amorphous InGaZnO4 (cooled at 3 K/ps), Zn atom (bonded to 4 O; 2.91 Å from the defect) (the higher in coupling of 2 such) at an O vacancy holding one H (charge -1; as H on metal; the missing O was bonded to 2 In and 1 Zn; nearest metals Zn at 1.4 Å, Ga at 1.5 Å, In at 2.4 Å, Zn at 2.9 Å and Zn at 3.5 Å) / LAK on r2SCAN geometries (remark: such values missed their lab check; a learned potential made the glass; metals trap two of the electrons, and in HSE06 such forms are almost never as stable as charge +1) / quadrupole coupling C_Q of ⁶⁷Zn: 28.1 MHz